Calculated properties

Calculations on S diffusing interstitially in tetragonal RuO2 (P4_2/mnm, tetragonal) (in the slowest direction, nearly isotropic) with RPBE + harmonic transition-state theory on rescaled r2SCAN geometries and vibrations (remark: not checked against measurements; run without spin, though r2SCAN would give the crystal moments; a lower path may have been missed; most of the impurity would be trapped at vacancies, so a measured diffusivity would be lower) yield a log10 diffusivity (m²/s, T = 100 °C) of -24.3, a log10 diffusivity (m²/s, T = 400 °C) of -16.2, a log10 diffusivity (m²/s, T = 800 °C) of -12.4, an effective activation energy of diffusivity, −k_B d(ln D)/d(1/T), at 400 °C of 1.35 eV and a log10 D_0 (D_0 in m²/s, T = 400 °C) of -6.1. With RPBE + harmonic transition-state theory on rescaled r2SCAN geometries and vibrations, we obtain for He diffusing interstitially in orthorhombic ZrSi2 (Cmcm, orthorhombic) (in the fastest direction, along [001]) (remark: not checked against measurements; most of the impurity would be trapped at vacancies, so a measured diffusivity would be lower; reaching this path from the most stable site may cost more) a log10 diffusivity (m²/s, T = 100 °C) of -22.7, a log10 diffusivity (m²/s, T = 400 °C) of -15.3, a log10 diffusivity (m²/s, T = 800 °C) of -11.7, an effective activation energy of diffusivity, −k_B d(ln D)/d(1/T), at 400 °C of 1.25 eV and a log10 D_0 (D_0 in m²/s, T = 400 °C) of -6.0. Calculations on P diffusing interstitially in orthorhombic TiSi (Pnma, orthorhombic) (in the slowest direction, along [001]) with r2SCAN+rVV10 + harmonic transition-state theory on rescaled r2SCAN geometries and vibrations (remark: not checked against measurements; most of the impurity would be trapped at vacancies, so a measured diffusivity would be lower) yield a log10 diffusivity (m²/s, T = 100 °C) of -36.5, a log10 diffusivity (m²/s, T = 400 °C) of -23.0, a log10 diffusivity (m²/s, T = 800 °C) of -16.7, an effective activation energy of diffusivity, −k_B d(ln D)/d(1/T), at 400 °C of 2.24 eV and a log10 D_0 (D_0 in m²/s, T = 400 °C) of -6.2. With RPBE + harmonic transition-state theory on rescaled r2SCAN geometries and vibrations, we obtain for S diffusing interstitially in cubic TaC (Fm-3m, cubic) (at rest S takes a site of C and pushes that atom out) (remark: not checked against measurements; the small cell strains the interstitial, raising its energy; the small cell strains the saddle, raising its energy; most of the impurity would be trapped at vacancies, so a measured diffusivity would be lower) a log10 diffusivity (m²/s, T = 100 °C) of -44.9, a log10 diffusivity (m²/s, T = 400 °C) of -28.1, a log10 diffusivity (m²/s, T = 800 °C) of -20.3, an effective activation energy of diffusivity, −k_B d(ln D)/d(1/T), at 400 °C of 2.79 eV and a log10 D_0 (D_0 in m²/s, T = 400 °C) of -7.3.